sodium zinc antimonide (NaZnSb) [P4/nmm, tetragonal]
functional: DFT (PBE)
crystallographic density D_x: 4.66 g/cc
energy relative to competing phases: 7 meV/atom
cohesive energy (E_coh): 1.94 eV per atom
DOS at E_F: 0.13 per eV per atom

ordered CoSe1.5S7.5 [R3, rhombohedral]
functional: DFT (PBE)
crystallographic density D_x: 2.51 g/cc
energy relative to competing phases: 43 meV/atom
cohesive energy (E_coh): 3.26 eV per atom

TiSI [Pmmn, orthorhombic]
functional: r2SCAN+rVV10
crystallographic density D_x: 4.53 g/cc
energy relative to competing phases: 24 meV/atom
cohesive energy (E_coh): 4.48 eV per atom
DOS at E_F: 0.39 per eV per atom

ThOF2 [I41/amd]
functional: r2SCAN+rVV10
crystallographic density D_x: 8.48 g/cc
cohesive energy (E_coh): 7.11 eV per atom
experimental value: ThOF2 (phase not stated): density 9.1 g/cm³

Ti3FeIr4B2 [P4/mbm, tetragonal]
functional: DFT (r2SCAN)
crystallographic density D_x: 13.12 g/cc
energy relative to competing phases: 74 meV/atom
cohesive energy (E_coh): 6.74 eV per atom
DOS at E_F: 0.41 per eV per atom

thallium hexafluoroaluminate (Tl3AlF6) [I4/m, tetragonal]
functional: DFT (PBE)
crystallographic density D_x: 6.84 g/cc
energy relative to competing phases: -8 meV/atom
cohesive energy (E_coh): 4.14 eV per atom

LiGd2MoO6 [C2/m, monoclinic]
functional: DFT (r2SCAN)
crystallographic density D_x: 6.71 g/cc
energy relative to competing phases: 82 meV/atom
cohesive energy (E_coh): 6.18 eV per atom

thallium tetrathiophosphate (Tl3PS4) [Cmcm, orthorhombic], no spin
functional: r2SCAN+rVV10
crystallographic density D_x: 6.14 g/cc
cohesive energy (E_coh): 3.36 eV per atom
experimental value: Tl3PS4 (K3PS4 type, Pnma): density 6.04 g/cm³ (X-ray density, X-ray diffraction)

La2C3 [I-43d]
functional: DFT (r2SCAN)
crystallographic density D_x: 6.04 g/cc
energy relative to competing phases: 12 meV/atom
cohesive energy (E_coh): 6.44 eV per atom
DOS at E_F: 0.46 per eV per atom
experimental value: density 6.07 g/cm³ (Pu2C3 type, X-ray)

HfOSe [P213, cubic]
functional: DFT (PBE)
crystallographic density D_x: 9.12 g/cc
energy relative to competing phases: 66 meV/atom
cohesive energy (E_coh): 6.39 eV per atom

Rb2FeO3 [C2/m, monoclinic]
functional: r2SCAN+U
crystallographic density D_x: 3.94 g/cc
energy relative to competing phases: 48 meV/atom

Th3ON2Te3 [P-4m2, tetragonal]
functional: r2SCAN+rVV10
crystallographic density D_x: 8.70 g/cc
energy relative to competing phases: 44 meV/atom
cohesive energy (E_coh): 6.47 eV per atom

Sr2CaWO6 [P21/c, monoclinic]
functional: DFT (r2SCAN)
crystallographic density D_x: 5.93 g/cc
energy relative to competing phases: -40 meV/atom
cohesive energy (E_coh): 6.13 eV per atom

LiRh6B [R-3]
functional: DFT (r2SCAN)
crystallographic density D_x: 10.25 g/cc
energy relative to competing phases: 121 meV/atom
cohesive energy (E_coh): 5.16 eV per atom
DOS at E_F: 1.26 per eV per atom

LiBF4 [Cmcm]
functional: DFT (r2SCAN)
crystallographic density D_x: 2.53 g/cc
energy relative to competing phases: 8 meV/atom
cohesive energy (E_coh): 5.05 eV per atom
experimental value: LiBF4 (orthorhombic): density 1.967 g/cm³

Sr2NiCrO5 [Ima2, orthorhombic]
functional: r2SCAN+U
crystallographic density D_x: 5.21 g/cc

KNdGeS4 [P21, monoclinic]
functional: HSEsol
crystallographic density D_x: 3.52 g/cc
energy relative to competing phases: -32 meV/atom

LiCo2S2 [P-4m2, tetragonal]
functional: DFT (r2SCAN)
crystallographic density D_x: 3.85 g/cc
cohesive energy (E_coh): 4.04 eV per atom
DOS at E_F: 0.37 per eV per atom

Na3Rh8B8 [C222], no spin
functional: DFT (r2SCAN)
crystallographic density D_x: 5.87 g/cc
cohesive energy (E_coh): 5.30 eV per atom
DOS at E_F: 0.26 per eV per atom

LiCuBe4 [P63mc]
functional: DFT (r2SCAN)
crystallographic density D_x: 3.22 g/cc
energy relative to competing phases: 31 meV/atom
cohesive energy (E_coh): 3.49 eV per atom
DOS at E_F: 0.11 per eV per atom

K2UO4 [I4/mmm]
functional: DFT (r2SCAN)
crystallographic density D_x: 5.08 g/cc
energy relative to competing phases: -64 meV/atom
cohesive energy (E_coh): 5.50 eV per atom

Ca2CoReO6 [P21/c]
functional: DFT (PBE)
crystallographic density D_x: 6.02 g/cc
energy relative to competing phases: 54 meV/atom
cohesive energy (E_coh): 5.62 eV per atom

Mg2(SeO3)(TeO3) [Pmn21]
functional: DFT (r2SCAN)
crystallographic density D_x: 4.91 g/cc
energy relative to competing phases: 69 meV/atom
cohesive energy (E_coh): 4.31 eV per atom

EuMnSbH [P4/nmm, tetragonal]
functional: DFT (r2SCAN)
crystallographic density D_x: 6.81 g/cc
energy relative to competing phases: -64 meV/atom
cohesive energy (E_coh): 3.32 eV per atom
DOS at E_F: 0.23 per eV per atom